DFT results

(0001) Sb2Te2S surface [R-3m]
functional: r²SCAN+D4
surface energy: 0.1 J/m2

(010) fergusonite lanthanum orthoniobate surface
functional: r²SCAN+rVV10
surface energy: 0.9 J/m2

Ga7AlP8 [F-43m], (311) surface
functional: r2SCAN
surface energy: 1.2 J/m2

(111) AlV3O9 surface [C2/c]
functional: r2SCAN
remark: may be polar
surface energy: 0.7 J/m2